First-principles data

According to rev-vdW-DF2, the bond-breaking step CH₃OH* → CH₂OH* + hydrogen adatom on molybdenum (110) with a preadsorbed CH₂CHCH₂ density of 2.7 nm⁻² (surface cell area 1.12 nm²) (remark: this method missed its lab check on clean surfaces' barriers) has a reaction barrier measured from the adsorbed reactant of 0.82 eV, an ETS − E(separately adsorbed products) of 1.20 eV and a change in transition-state energy from the clean surface, with both energies relative to the gas of 0.32 eV.

According to RPBE//rev-vdW-DF2, the reaction RuCp2* → Ru(cyclo[CCHCHCHCH])(Cp)* + H* on Ru(0001) precovered with 7.5 NH per nm² (surface cell area 1.59 nm²) (remark: the reactant is unbound in this method, so this means little) has a reaction barrier measured from the adsorbed reactant of 1.23 eV.

According to r2SCAN+rVV10//rev-vdW-DF2, N₂* dissociation to 2 N* on Rh(111) (remark: the same calculation in rev-vdW-DF2 missed its lab check; the slab's lower magnetic state isn't used) has a reaction barrier measured from the adsorbed reactant of 2.21 eV and a transition-state level on the energy profile, with the gas-phase reactant as zero of 1.45 eV.